Calculated properties

1. α-quartz SiO2 (P3221), interstitial Au, charge +1, atom: Au with 2 O at 2.07 Å, part of the defect: r2SCAN ΔSCF (remark: such values missed their lab check, which had only other elements; the frozen core may make Au's shifts too large) core-level Au 4f binding-energy shift (relative to Au on Si's site at charge -3) 5.35 eV, initial-state part of the Au 4f shift (relative to Au on Si's site at charge -3) 4.95 eV, final-state (screening) part of the Au 4f shift (relative to Au on Si's site at charge -3) 0.40 eV
2. diamond cubic Si (Fd-3m), Au on Si's site next to interstitial Si, charge -1, atom: Au with 5 Si at 2.29 to 2.58 Å, part of the defect: r2SCAN ΔSCF (remark: such values missed their lab check, which had only other elements; the reference defect: the ground state's spin is unsure; one k-point can split like atoms by about 0.3 eV; the frozen core may make Au's shifts too large; less sure, as charge may have moved towards the hole) core-level Au 4f binding-energy shift (relative to Au on Si's site at charge -1) -0.15 eV, final-state (screening) part of the Au 4f shift (relative to Au on Si's site at charge -1) 0.15 eV
3. bixbyite In2O3 (Ia-3), Au on In's site, charge +2, on the In site with 6 O at 2.18 Å, atom: Au with 6 O at 2.03 Å, part of the defect: r2SCAN ΔSCF (remark: such values missed their lab check, which had only other elements; the frozen core may make Au's shifts too large; less sure, as charge may have moved towards the hole) core-level Au 4f binding-energy shift (relative to Au on In's site at charge 0) 2.84 eV, final-state (screening) part of the Au 4f shift (relative to Au on In's site at charge 0) -0.84 eV
4. baddeleyite-type HfO$_{2}$, point defect Au$_\text{Hf}$, charge -1, atom: Au with 4 O at 1.96 to 2.03 Å, part of the defect: r2SCAN ΔSCF (remark: such values missed their lab check, which had only other elements; the frozen core may make Au's shifts too large) core-level Au 4f binding-energy shift (relative to Au on Hf's site at charge -3) 2.72 eV, initial-state part of the Au 4f shift (relative to Au on Hf's site at charge -3) 3.09 eV, final-state (screening) part of the Au 4f shift (relative to Au on Hf's site at charge -3) -0.37 eV